a-HfO2 slab with 6.7 surface OH per nm², reaction GaCl3 → GaCl2* + Cl* at a full inhibitor layer of aniline (bound by aniline + OH* → C6H6N* + H2O; 4.2 per nm²), 1.19 nm² surface unit cell | optB88-vdW//r2SCAN+rVV10 (remark: not checked against measurements; one patch of a glass that a learned potential made) | ΔE_r for forming the adsorbed products from the non-interacting reactants: -0.22 eV